vdW-DF3-opt2 predicts that indium at the gold position (In_Au) (4-fold site) in tetragonal Sr2Au3Al4Sb in P-4m2 (1 in 12) (remark: doubtful: it includes the strain energy of another functional's geometry) has an energy of substitution of 0.65 eV.